Calculations on TaNb4B4 (space group I4/m) with r²SCAN yield a ρ of 8.26 g/cm3, a cohesive energy E_c of 7.03 eV/atom and a Fermi-level density of states of 0.446 per eV per atom.